Computed values

1. β-Si<sub>3</sub>N<sub>4</sub>(0001) with surface densities of 6.0 nm⁻² for NH<sub>2</sub> and 6.0 nm⁻² for NH, band of the N-H stretch of hydrogen-bonded NH bonded to two Si (the higher in wavenumber of 2 such; one mode per cell) at the reacting site after the step N-H* + SiCl4 → N-SiCl3* + HCl, 1.5 nm² cell: PBEsol (remark: the product may have lower forms) mean length of the stretching bonds 1.048 Å
2. amorphous In-Ga oxide (In:Ga = 1:1), In atom (with a share of the trapped electrons; neighbours O at 2.12, 2.15, 2.21 and 2.33 Å; nearest metal Ga at 2.63 Å; 1.85 Å from the defect) at an O vacancy (charge 0; the missing O was bonded to 1 In and 2 Ga; nearest metals Ga at 1.4 Å, In at 1.9 Å, Ga at 2.2 Å, In at 3.6 Å and Ga at 3.7 Å): LAK on r²SCAN geometries (remark: such values missed their lab check, which had only other elements; a learned potential made the glass; the sign means little, as η is near 1) quadrupole coupling C_Q of ¹¹⁵In -306 MHz, field-gradient asymmetry η 0.98
3. carbon in Fd-3m, substitutional cobalt atom, charge -2, spin 3/2, about Td symmetry, nucleus: Co with 4 C at 1.78 Å, part of the defect and with the most spin: r²SCAN on HSE06 geometries (remark: not checked against measurements) quadrupole coupling eQVzz/h of ⁵⁹Co 0.00 MHz
4. α-aluminum oxide in R-3c, lanthanum incorporated on the aluminum sublattice paired with magnesium incorporated on the aluminum sublattice, charge -1, atom: Mg with 6 O at 1.91 to 2.14 Å, part of the defect: r²SCAN ΔSCF (remark: such values missed their lab check, which had only other elements; the frozen core may make Mg's shifts 10 to 20% too large) core-level Mg 2p binding-energy shift (relative to Mg on Al's site at charge -1) 0.12 eV, initial-state part of the Mg 2p shift (relative to Mg on Al's site at charge -1) 0.15 eV, final-state (screening) part of the Mg 2p shift (relative to Mg on Al's site at charge -1) -0.03 eV
5. Ru(EtCp)2 adsorbed on bare θ-TaN(0001), ending in Ta, coverage 1.12 per nm², intact: r²SCAN+rVV10 (remark: the program warned about an electronic state; partly dissociated, with a bond stretched by over 18%; the surface is metastable, as it has a lower form) deformation energy of the surface 0.24 eV, deformation energy of the adsorbate 10.16 eV, interaction energy of the deformed adsorbate and surface -16.33 eV
6. α-quartz SiO<sub>2</sub>(10-10) with 7.6 vicinal silanols per nm², band of the Si-O stretch of OH bonded to Si (mixed with the motion of the slab's own bonds; the 3rd highest in wavenumber of 3 such; one mode per cell) at the reacting site after the step O-H* + HfCl4 → O-HfCl3* + HCl, 1.3 nm² cell: PBEsol (remark: not checked against measurements; the product may have lower forms; rough, from few k-points) infrared intensity (per cell, summed over both in-plane directions) 310 km/mol
7. gas-phase reaction SiH<sub>2</sub>I<sub>2</sub> + PH<sub>3</sub> → PH<sub>2</sub>SiHI<sub>2</sub> + H<sub>2</sub>: transition-state theory with Eckart tunneling on r²SCAN-D4//ωB97X-D3(BJ) (remark: the same calculation in ωB97M-V missed its lab check on rates) log10 of the rate constant in cm³ molecule⁻¹ s⁻¹ (100 °C, high-pressure limit) -40.0, log10 of the rate constant in cm³ molecule⁻¹ s⁻¹ (200 °C, high-pressure limit) -34.7, log10 of the rate constant in cm³ molecule⁻¹ s⁻¹ (300 °C, high-pressure limit) -31.0, log10 of the rate constant in cm³ molecule⁻¹ s⁻¹ (400 °C, high-pressure limit) -28.4
8. gas-phase dissociation Te(tBu)Cl → TeCl + tBu: r²SCAN-D4//ωB97X-D3(BJ) (remark: not checked against measurements) bond dissociation energy at 0 K 1.82 eV
9. amorphous In-Ga-O with In:Ga = 1:2, 21 O atoms (those within 4 Å of the defect) at an O vacancy with one H 3.6 Å away (charge -1; as H on metal; the missing O was bonded to 1 In and 2 Ga; the metals nearest to the vacant site are In at 1.5 Å, Ga at 1.7 Å, In at 2.5 Å, Ga at 3.0 Å and Ga at 3.3 Å): r2SCAN (remark: not checked against measurements; a learned potential made the glass; metals trap two of the electrons, and in HSE06 such forms are almost never as stable as charge +1; without the cell's charged background, about 0.2 eV higher per unit of positive charge) mean initial-state O 1s binding-energy shift (relative to the same atoms without the defect) -0.11 eV
10. (1 1 1) beryllium selenide surface in F-43m, 20.9 Å slab, relaxed in the 1×1 cell, cut between atomic planes 2.24 Å apart, with Be outermost on one side and Se on the other, on the side cut with Se outermost, for the Be atom 0.82 Å below the outermost atom: r2SCAN (remark: may depend on the slab's thickness) outward displacement from the bulk site 0.03 Å, lateral displacement from the bulk site 0.00 Å, Bader charge 1.60 e, shortest Be-Se distance 2.264 Å, atomic magnetic moment 0.00 μB
11. magnesia, rhodium incorporated on the magnesium sublattice, in its lowest form at each charge: r2SCAN (remark: the supercell may bias an open shell's anisotropy; not checked against measurements) lowest principal value of the elastic dipole (positive if it expands the crystal) (charge 0) 1.6 eV, middle principal value of the elastic dipole (positive if it expands the crystal) (charge 0) 1.6 eV, highest principal value of the elastic dipole (positive if it expands the crystal) (charge 0) 9.3 eV
12. monoclinic ZrO2 in P21/c, C on O's site next to Mg on Zr's site, charge 0, spin 1, on the O site with 3 Zr at a mean 2.09 Å, about C1 symmetry, nucleus: Zr with 6 O at 2.11 to 2.20 Å and 1 C at 2.36 Å, 2.36 Å from the atom with the most spin: HSE06 quadrupole coupling eQVzz/h of ⁹¹Zr -43.5 MHz, field-gradient asymmetry η 0.28, net spin on the atom (in its Voronoi cell) 0.096 electrons, net s spin on the atom (in its PAW sphere) 0.016 electrons, net p spin on the atom (in its PAW sphere) 0.006 electrons, net d spin on the atom (in its PAW sphere) 0.055 electrons
13. clean Cu(100), ordered monolayer of the carboxylic acid C8H8O2 (R-COOH → RCOO* + ½ H2, R = benzyl), 3.94 molecules per nm², 2 per cell: optB88-vdW on rev-vdW-DF2 geometries (remark: not checked against measurements; noisy by about 0.05 eV) work function of the uncoated surface 4.84 eV
14. bilayer of GaSe-type GaInS2 (S-Ga-In-S from the bottom) on PtSe2 in AbC BccB stacking, sites lettered from the bottom, anions in capitals, strained to a common lattice: rev-vdW-DF2 with spin-orbit coupling (remark: not checked against measurements) calculated band gap 1.14 eV
15. amorphous Ga2O3, Ga atom (bonded to 5 O; 3.53 Å from the defect) at interstitial H (charge +1; as a hydroxyl; nearest metals Ga at 2.5 Å, Ga at 2.5 Å, Ga at 2.7 Å, Ga at 2.9 Å and Ga at 3.1 Å): LAK on r²SCAN geometries (remark: such values missed their lab check; a learned potential made the glass) quadrupole coupling C_Q of ⁷¹Ga 26.5 MHz
16. hydroxyl-terminated hexagonal La<sub>2</sub>O<sub>3</sub>(0001) with a surface OH density of 10.0 nm⁻², band of the O-H stretch of hydrogen-bonded OH bonded to two La (one mode per cell) at the reacting site before the step O-H* + MoO2Cl2 → O-MoO2Cl* + HCl, 1.2 nm² cell: PBEsol (remark: not checked against measurements; one of several forms of this termination; rough, from few k-points) infrared intensity (per cell, summed over both in-plane directions) 420 km/mol